Calculations on Al on Hf's site next to Ta on Hf's site in monoclinic HfO2 [P21/c] (charge -1, spin 1/2, about C1 symmetry, nucleus: Ta with 7 O at 2.02 to 2.23 Å, part of the defect and with the most spin) with HSE (remark: transition-metal guests' couplings missed their lab check; much of the isotropic part may be the PAW potential's error; the PAW potential made test molecules' isotropic parts too large; the orbital term is left out, and may be large; the isotropic part lacks core polarization; in a test radical the isotropic part was over 25% off the all-electron value) yield an isotropic hyperfine coupling constant of ¹⁸¹Ta of -444 MHz.